Within r2SCAN+D3(BJ), Cs2NaAlCl6 (Fm-3m) is found to have a minimum optical phonon frequency ω_min at the Γ point (imaginary modes negative) of 58.54 1/cm, a direction-averaged optical dielectric constant of 2.767, a n_avg (long-wavelength limit, mean over directions) of 1.663 and a refractive index difference ne − no of 0.000.

Within DFT-LDA, AgAsSnS4 (Imma) (remark: doubtful: it includes the strain energy of another functional's geometry) is found to have an E_f of -0.33 eV per atom.

Within HSE, RbMgBi (P4/nmm) (-0.75% biaxial strain in the (110) plane) is found to have a theoretical direct band gap of 0.960 eV, an E_strain of 0.550 meV per atom and a ⟨σ∥⟩ (tension positive) of -0.332 GPa.

NiPt5Fe2 (I4/mmm) (-3.6% (001) biaxial strain) was studied in HISS, where its theoretical Eg equals 0.00 eV.

Within CAM-B3LYP, KCaP (P-62m) is found to have a theoretical Eg of 3.91 eV.

Ca2CuZn3 (R-3m) was studied in HSE, where its minimum optical phonon frequency ω_min at the Γ point (imaginary modes negative) equals 90.21 1/cm.

Cs2GaF5 (P4/mmm) was studied in r2SCAN+SOC, where its cell volume per atom equals 21.5 Å3/atom.

Within PBE0, CaMg2H6 (P4/mmm) (lattice fixed to that of SrMg2H6) (remark: without LO-TO splitting) is found to have a highest Γ-point phonon frequency of 1599 1/cm.

Within r2SCAN+rVV10, SnCdSeTe (P63mc) (remark: without LO-TO splitting) is found to have a highest Γ-point phonon frequency of 196 1/cm.

Within HSE, Ag2CdZrO4 (I-4) (remark: without LO-TO splitting) is found to have a highest Γ-point phonon frequency of 712 1/cm.

K2CdSnS4 (C2) was studied in r²SCAN, where its harmonic mean of the directional hole effective masses equals 0.981 m_0.

BeHF (I2_12_12_1) (-1% (100) biaxial strain) was studied in HSE, where its theoretical direct band gap equals 7.950 eV.